Calculated properties

Q: What does DFT-r2SCAN give for orthorhombic K₂AgCl [Cmcm, #63]?
A: The longest Cl–neighbour distance in the first coordination sphere is 3.239 Å.

Q: What does rev-vdW-DF2 give for orthorhombic CrSCl [Pmmn, #59] (-1% biaxial strain in the (001) plane)?
A: The longest Cl–neighbour distance in the first coordination sphere is 2.355 Å and the out-of-plane strain ε_⊥ for the (001) orientation is 1.221 %.

Task: estimate the HSE06+D3 result for orthorhombic GaSCl [Amm2, #38].
Answer: longest Cl–neighbour distance in the first coordination sphere 2.123 Å

Task: estimate the HSE06+D3 result for C6Cl2N2S4 [P21/c] (-1.2% biaxial strain in the (001) plane).
Answer: longest Cl–neighbour distance in the first coordination sphere 1.701 Å

Task: estimate the HSE06+D3 result for orthorhombic C₂Cl₂FNS [P2₁2₁2₁, #19].
Answer: longest Cl–neighbour distance in the first coordination sphere 1.749 Å

Q: What does HSE06+D3 give for BClBrI [P21/m] (+1% biaxial strain in the (010) plane)?
A: The longest Cl–neighbour distance in the first coordination sphere is 1.728 Å.

Task: estimate the r2SCAN+D3(BJ) result for triclinic C₉H₉ClN₂O₂ [P-1, #2] (+1.6% biaxial strain in the (001) plane).
Answer: longest Cl–neighbour distance in the first coordination sphere 1.747 Å and out-of-plane strain ε_⊥ for the (001) orientation -1.615 %

Task: estimate the HSE06+D3 result for monoclinic C₁₀H₂₂Cl₄Se₂Sn [C2/c, #15] (at 0.5 GPa).
Answer: longest Cl–neighbour distance in the first coordination sphere 3.261 Å and volumetric change -5.581 %

Q: What does DFT-PBEsol give for monoclinic LaCN₂Cl [P2₁/m, #11] (-2.4% biaxial strain in the (001) plane)?
A: The longest Cl–neighbour distance in the first coordination sphere is 3.482 Å and the out-of-plane strain ε_⊥ for the (001) orientation is 2.199 %.

Task: estimate the HSE06+D3 result for monoclinic C₃H₉ClSi [P2₁/m, #11] (+3% biaxial strain in the (100) plane).
Answer: longest Cl–neighbour distance in the first coordination sphere 2.099 Å and out-of-plane strain ε_⊥ for the (100) orientation -1.292 %

Task: estimate the HSE06+D3 result for Cl [Cmce] (at 6 GPa).
Answer: longest Cl–neighbour distance in the first coordination sphere 1.968 Å and volumetric change -32.72 %

Task: estimate the r2SCAN+D3(BJ) result for triclinic C₁₂H₁₆Cl₂AuN₄O₂ [P-1, #2] (+0.8% biaxial strain in the (001) plane).
Answer: longest Cl–neighbour distance in the first coordination sphere 2.670 Å and out-of-plane strain ε_⊥ for the (001) orientation -0.459 %

Q: What does r2SCAN+D3(BJ) give for orthorhombic VClBr₃ [Pmn2₁, #31]?
A: The longest Cl–neighbour distance in the first coordination sphere is 2.138 Å.

Q: What does DFT-PBEsol give for LiSn2Cl5 [P1] (+2% biaxial strain in the (001) plane)?
A: The longest Cl–neighbour distance in the first coordination sphere is 3.120 Å and the out-of-plane strain ε_⊥ for the (001) orientation is -0.873 %.

Q: What does r2SCAN+rVV10 give for C12H36Cl12O6S6Tc3 [P-1] (at 3 GPa)?
A: The longest Cl–neighbour distance in the first coordination sphere is 2.763 Å and the volumetric change is -14.54 %.

Q: What does r2SCAN+D3(BJ) give for C4H8Cl2N8Zn [P21/c] (at 6 GPa)?
A: The longest Cl–neighbour distance in the first coordination sphere is 2.525 Å and the volumetric change is -18.81 %.

Task: estimate the HSE06+D3 result for monoclinic GeCl₂Br₂ [C2/c, #15] (at 6 GPa).
Answer: longest Cl–neighbour distance in the first coordination sphere 2.106 Å and volumetric change -32.84 %

Q: What does r2SCAN+D3(BJ) give for CH2ClI [Pna21] (-1% biaxial strain in the (001) plane)?
A: The longest Cl–neighbour distance in the first coordination sphere is 1.770 Å.

Q: What does HSE06+D3 give for monoclinic TlInCl₆ [C2, #5] (-2.4% biaxial strain in the (001) plane)?
A: The longest Cl–neighbour distance in the first coordination sphere is 2.587 Å and the out-of-plane strain ε_⊥ for the (001) orientation is 1.034 %.

Q: What does HSE06+D3 give for orthorhombic SnCl₃Br [Pmn2₁, #31] (at 2 GPa)?
A: The longest Cl–neighbour distance in the first coordination sphere is 2.288 Å and the volumetric change is -20.69 %.

Task: estimate the HSE06+D3 result for monoclinic CCl₃F₃Si [C2/m, #12] (at 3 GPa).
Answer: longest Cl–neighbour distance in the first coordination sphere 1.996 Å and volumetric change -19.59 %

Q: What does HSE06+D3 give for C6H10Cl4N4Pt [P-1] (at 1 GPa)?
A: The longest Cl–neighbour distance in the first coordination sphere is 2.298 Å and the volumetric change is -6.604 %.

Task: estimate the HSE06+D3 result for CCl2F2 [Fdd2].
Answer: longest Cl–neighbour distance in the first coordination sphere 1.741 Å

Q: What does r2SCAN+D3(BJ) give for C9H4Cl3IO [P-1] (at 1.5 GPa)?
A: The longest Cl–neighbour distance in the first coordination sphere is 1.726 Å and the volumetric change is -9.815 %.

Q: What does r2SCAN+rVV10 give for triclinic Sr₂Pb₄O₄BrCl₃ [P1, #1] (-3% biaxial strain in the (001) plane)?
A: The longest Cl–neighbour distance in the first coordination sphere is 2.891 Å and the out-of-plane strain ε_⊥ for the (001) orientation is 2.113 %.

Q: What does rVV10 give for triclinic C₁₈H₁₂ClN₃O₃ [P-1, #2]?
A: The longest Cl–neighbour distance in the first coordination sphere is 1.765 Å.

Task: estimate the DFT-HSE06 result for Zn2OCl2 [Fddd] (+0.5% uniaxial strain along [001]).
Answer: longest Cl–neighbour distance in the first coordination sphere 2.441 Å and mean lateral strain ε_lat -0.301 %

Task: estimate the rVV10 result for monoclinic C₆H₂₀Cl₂N₂O₁₀ [C2/c, #15] (at 3 GPa).
Answer: longest Cl–neighbour distance in the first coordination sphere 1.483 Å and volumetric change -9.696 %

Task: estimate the r2SCAN+D3(BJ) result for triclinic CuClI [P-1, #2] (-0.75% uniaxial strain along [100]).
Answer: longest Cl–neighbour distance in the first coordination sphere 2.311 Å and mean lateral strain ε_lat 0.116 %

Task: estimate the HSE06+D3 result for monoclinic C₇H₈Cl₂O₄ [C2, #5] (at 2 GPa).
Answer: longest Cl–neighbour distance in the first coordination sphere 1.747 Å and volumetric change -11.72 %

Q: What does HSE06+D3 give for orthorhombic MnO₃Cl [Cmc2₁, #36] (at 4 GPa)?
A: The longest Cl–neighbour distance in the first coordination sphere is 2.058 Å and the volumetric change is -22.21 %.

Task: estimate the DFT-HSE06 result for orthorhombic Cs₂GeClBr₃ [Immm, #71] (-1% biaxial strain in the (001) plane).
Answer: longest Cl–neighbour distance in the first coordination sphere 2.641 Å and out-of-plane strain ε_⊥ for the (001) orientation 0.521 %